First-principles data

When cubic indium monophosphide (space group F$\bar{4}$3m) is calculated with PBE0@PBE, the calculated smallest valence-to-conduction band gap at the same k-point is 2.138 eV. Measurements on it find a band gap of 1.35 eV (sphalerite, at Γ).
We ran GGA-PBE on aluminum orthoniobate (space group P$\bar{4}$m2) and found that its cell volume per atom is 10 Å³/atom.